[r²SCAN] amorphous ternary oxide containing gallium and zinc in a mole ratio of 5 to 1, O atom (bonded to 2 Ga and 1 Zn at 1.82 to 2.02 Å), defect-free, quenched sample 3 (remark: such values missed their lab check; a learned potential made the glass): ¹⁷O NMR quadrupolar coupling parameter C_Q = 6.58 MHz, quadrupolar asymmetry parameter ηQ = 0.39
[r²SCAN] amorphous ternary oxide containing gallium and zinc in a mole ratio of 1 to 1, O atom (bonded to 2 Ga and 2 Zn at 1.84 to 2.22 Å), defect-free, quenched sample 7 (remark: such values missed their lab check; a learned potential made the glass): ¹⁷O NMR quadrupolar coupling parameter C_Q = -4.09 MHz, quadrupolar asymmetry parameter ηQ = 0.32
[r²SCAN] amorphous ternary oxide containing indium and zinc in a mole ratio of 5 to 1, O atom (bonded to 4 In at 2.12 to 2.25 Å), defect-free, quenched sample 5 (remark: such values missed their lab check; a learned potential made the glass): ¹⁷O NMR quadrupolar coupling parameter C_Q = 2.29 MHz, quadrupolar asymmetry parameter ηQ = 0.47
[LAK on r²SCAN geometries] amorphous ternary oxide containing indium and gallium in a mole ratio of 3 to 1, O atom (bonded to 2 In and 1 Ga; 2.39 Å from the defect) at interstitial H (charge -1; as H on metal; nearest metals In at 1.8 Å, Ga at 2.1 Å, In at 2.7 Å, In at 2.9 Å and In at 3.3 Å) (remark: such values missed their lab check; a learned potential made the glass; usually not the lowest form at this charge): ¹⁷O NMR quadrupolar coupling parameter C_Q = 3.33 MHz